Task: estimate the rev-vdW-DF2 result for the band of the Ge-Si stretch of SiH3 bonded to Ge (mixed with the motion of the slab's own bonds; one mode per cell) at the reacting site after the step Si2H6(g) → SiH3* + SiH3* (at neighbouring atoms of two dimers in one row (bare Si and bare Ge)) on otherwise H-terminated Si(001)-2×1 (lateral cell size 2.4 nm²) (remark: the product may have lower forms).
Answer: average length of the stretching bonds 2.389 Å